First-principles data

When CuFe2(AsO4)2(OH)2 (P-1) is calculated with r2SCAN+U, the average Bader volume of Cu is 9.5 Å³, the average Bader volume of Fe is 7.7 Å³, the average Bader volume of H is 1.7 Å³, the average Bader volume of As is 7.7 Å³ and the average Bader volume of O is 14.3 Å³.
When MnTiGeO6 (#102) is calculated with HSE, the calculated direct band gap is 2.26 eV.
We ran r2SCAN+U shifted to the HSE06 gap on K2CrO3 (C2/c) and found that its refractive index n (λ → ∞) is 1.82, its ion-clamped dielectric constant is 3.30, its index of refraction n for 589 nm light is 1.86, its long-wavelength Δn is 0.141, its birefringence Δn at 589 nm is 0.159 and its V-number is 28.
We ran r2SCAN+U on Cs2U(BO3)2 (R-3m) and found that its d_NN(B–O) is 1.38 Å, its d_NN(U–O) is 2.27 Å and its d_NN(Cs–O) is 3.06 Å.